DFT results

Compound, Symmetry, Functional, Remark, Theoretical band gap [eV]
Rb2Er2TeS6, C2/m, HSE06, 4f levels left out, 3.13
CmOBr, P4/nmm, HSE06, -, 5.24